Computed values

Task: estimate the r2SCAN+D3(BJ) result for Sb substituting for N (site 1 of 6) in Sc4InAlN6 (Pmm2) (1 in 24).
Answer: substitution energy E_sub 7.89 eV

Q: What does DFT (LDA) give for the (110) facet of AlCoIrHf (F-43m) (d_slab = 6.5 Å) (remark: doubtful: it includes the strain energy of another functional's geometry)?
A: The γ_surf is 2.23 J m-2.

Q: What does DFT (r2SCAN) give for Ga4P3As (P222_1)?
A: The lattice parameter a is 5.506 angstrom, the b lattice parameter is 11.01 angstrom and the c is 5.501 angstrom.

Task: estimate the PBEsol+DMFT result for neutral antisite Se on the S sublattice (site 2 of 6) in VMo3S6Se2 (Pm) (24-atom simulation cell).
Answer: maximum PM-phase persistent d-shell moment 0.281 Bohr magnetons and highest instantaneous on-site magnetic moment of the d electrons 1.806 Bohr magnetons

Task: estimate the mBEEF result for a Fe atom occupying an Ir lattice site (4-fold site) in AlIr5Mg2B2 (P4/mbm) (substituted fraction x = 1/20) (remark: doubtful: it includes the strain energy of another functional's geometry).
Answer: substitution energy E_sub 0.60 eV

Q: What does DFT-PBEsol give for the neutral Ag vacancy (site 2 of 5) in Ag10LaSr (Pmmm) (24-atom simulation cell)?
A: The DOS near E_F (about ±0.4 eV) is 0.479 states/eV per atom.

Q: What does DFT (LDA) give for the (10-10) facet of Cu3LaGe2 (P6_3/mmc) (d_slab = 3.5 Å) (remark: doubtful: it includes the strain energy of another functional's geometry)?
A: The γ_surf is 1.45 J m-2.

Task: estimate the vdW-DF3-opt2 result for Zn7CuBa2 (P-4m2) (remark: doubtful: it relaxed to a cell whose proportions differ from the given one's by over 8%).
Answer: E_form -0.19 eV per atom

Q: What does WC give for a Ni atom occupying a Rh lattice site in RhInF6 (R-3) (substituted fraction x = 1/4)?
A: The largest local spin magnetic moment μ_spin is 1.885 Bohr magnetons.

Q: What does r2SCAN+D3(BJ) give for a Sb atom occupying a S lattice site (site 3 of 3) in AlLa3MgS7 (P6_3) (substituted fraction x = 1/14)?
A: The calculated widest band gap in the vicinity of the Fermi level is 0.992 eV and the calculated energy of the lowest unoccupied state relative to the highest occupied state is 0.440 eV.

Q: What does OFR2 give for a Hf atom occupying a Zr lattice site in Ni3ZrGe2 (P6_3/mmc) (substituted fraction x = 1/6) (remark: doubtful: it includes the strain energy of another functional's geometry)?
A: The substitution energy E_sub is 0.31 eV.

Task: estimate the DFT (r2SCAN) result for a S atom occupying a N lattice site in willemite-II Si3N4 (I-43d) (substituted fraction x = 1/16).
Answer: lattice parameter a 6.541 angstrom, ⟨d_NN⟩ (dopant site, 3-fold coordination) 2.111 angstrom and volume change per atom 4.697 %

Task: estimate the DFT-PBEsol result for a Br atom occupying a S lattice site in Zn5SSe3Te (R3m) (substituted fraction x = 1/4).
Answer: substitution energy E_sub 1.37 eV

Task: estimate the MACE-MPA-0 (machine-learned potential) result for SnGaInZnN4 (Pm).
Answer: E_form -0.07 eV per atom

Q: What does HISS give for RuTa2 (Cmcm)?
A: The DOS near E_F (about ±0.4 eV) is 0.403 states/eV per atom.

Q: What does HISS give for the (100) facet of GaInAuCa (C2/m) (d_slab = 15.6 Å)?
A: The DOS near E_F (about ±0.2 eV) is 0.270 states/eV per atom.